{"formula": "NV⁻ in strained 3C-SiC (ε = (−1, −1, 0)%, [¹³C] = 2.4%, [²⁹Si] = 3.5%)", "xc": "VASP (PBE) and PyCCE", "A_iso(¹³C, C1) [MHz]": 45.4, "mean number of nuclear memory spins per centre": 0.579, "inhomogeneous dephasing time T2* [µs]": 1.86}
{"formula": "NV⁻ defect in diamond containing 2.45% carbon-13 and strained by (+0.6, +0.6, 0)%", "xc": "Our DFT code (PBE, 216 sites) and PyCCE", "A_iso(¹³C, C1) [MHz]": 116, "mean number of nuclear memory spins per centre": 0.865, "inhomogeneous dephasing time T2* [µs]": 0.574}
{"formula": "ClV⁺ in 3C-SiC at (+2, −2, +1)% strain, 2.7% ¹³C and 7% ²⁹Si", "xc": "VASP (PBE) and PyCCE", "A_iso(¹³C, C1) [MHz]": 33.9, "mean number of nuclear memory spins per centre": 0.937, "inhomogeneous dephasing time T2* [µs]": 0.985, "Hahn-echo coherence time T2 [ms]": 0.963}